HSE06 run on ScTeBr (space group Pmmn) finished: calculated band gap = 1.29 eV
r²SCAN+rVV10 run on Ni3YB2 (space group P6/mmm) finished: density = 7.25 g/cm³, energy above competing phases = 64 meV/atom, cohesive energy = 5.75 eV/atom, states at Fermi level = 0.61 per eV per atom
r2SCAN run on Al3Co8B6 (space group Cmmm) finished: density = 6.75 g/cm³, energy above competing phases = 35 meV/atom, cohesive energy = 5.37 eV/atom, states at Fermi level = 0.31 per eV per atom
r²SCAN+rVV10 run on Mg(SeCN)2 (space group C2/m) finished: volume = 19.2 Å³/atom
r2SCAN run on Ta2CaN4 (space group Pnma) finished: calculated band gap = 1.28 eV
r²SCAN+rVV10 run on KH3TeO4 (space group P21) finished: density = 3.22 g/cm³, energy above competing phases = 37 meV/atom, cohesive energy = 3.69 eV/atom
r²SCAN+rVV10 with independent particles and HSE06's gap run on K2AsP2 (space group Fmmm) finished: electronic permittivity by independent particles = 6.97, spread of the onset of absorption between polarisations = 0.49 eV, absorption coefficient at 589 nm = 27.08 per μm
r²SCAN, of the electrons alone run on PbI2 (space group Fm-3m) finished: birefringence = 0.000, refractive index = 2.575; vs measured: PbI2 (P-3m1): refractive index = 2.7
r²SCAN+rVV10 run on NaBeBO3 (space group Cc) finished: static permittivity = 8.0
r²SCAN+rVV10 run on In4Cs3Sb4 (space group I4/mmm) finished: volume = 38.2 Å³/atom
DD-r²SCANH with spin-orbit coupling run on MoRb3O3F3 (space group R3) finished: calculated band gap = 8.02 eV
r²SCAN, for the best-conducting or the mean polarisation run on ZrCl (space group P-3m1) finished: energy of the lowest plasmon for the best-conducting or the mean polarisation = 5.88 eV